First-principles data

Q: What does r2SCAN+rVV10 give for the reaction GeCl4 → GeCl3* + Cl* (opening one of the surface's Si-O bonds) on amorphous SiO2 dried to 1.4 free OH per nm², with strained Si atoms exposed (1.45 nm² of surface per supercell) (remark: one patch of a glass that a learned potential made; the slab has a lower form)?
A: The interatomic distance across the newly formed Ge–O bond in the relaxed product is 1.76 angstrom and the interatomic distance across the newly formed Cl–Si bond in the relaxed product is 2.05 angstrom.